DFT results

compound & case & theory & remark & electron barrier shift (positive for an increase in effective work function) [eV] \\
\hline
N_i in an a-HfO$_{2}$ stack between TiN(111) electrodes with 5.2 O/nm² in excess & N = 8.6×10¹³ cm⁻², 1.6 Å from the electrode's outermost plane at interface 1 & r²SCAN & one site in one model; the defect moves or rebonds away from this site; includes a wider rearrangement of the stack; the oxide holds a little charge at the Fermi level; only its sign was checked against measurements & -0.10 \\